Calculations on the reaction Ga(CH3)3(g) → Ga(CH3)2* + CH3* (dissociative adsorption; the two halves go to the two atoms of one dimer) at whichever two nearby dimer atoms give the lowest path (bare Ge and bare Ge) on 2×1-reconstructed clean Ge(001) (surface supercell of 2.56 nm²) with r2SCAN+rVV10 yield a length of the new Ga-Ge bond in the product of 2.41 Å and a length of the new C-Ge bond in the product of 1.97 Å.
With transition-state theory on rev-vdW-DF2//r2SCAN+rVV10, we obtain for the reaction Si2H6(g) → SiH3* + SiH3* (dissociative adsorption) at the two atoms of one dimer (bare Ge and bare Ge) on H-passivated Si$_{0.75}$Ge$_{0.25}$(001)-2×1, except at the reaction site, pseudomorphic to Si with −1.0% in-plane strain (surface supercell of 2.36 nm²) (remark: r2SCAN+rVV10 missed its lab check on barriers; one random arrangement of the alloy) a log10 of the rate of crossing the barrier in s⁻¹ (from the gas at 1 Torr, per free site, 400 °C) of 1.0, a log10 of the rate of crossing the barrier in s⁻¹ (from the gas at 1 Torr, per free site, 600 °C) of 1.2, a log10 of the rate of crossing the barrier in s⁻¹ (from the gas at 1 Torr, per free site, 800 °C) of 1.3, a log10 of the rate of crossing the barrier in s⁻¹ (from the gas at 1 Torr, per free site, 1000 °C) of 1.5, a log10 of the rate constant of crossing the barrier in s⁻¹ (from the adsorbed state, 400 °C) of 8.8 and a log10 of the rate constant of crossing the barrier in s⁻¹ (from the adsorbed state, 600 °C) of 9.4.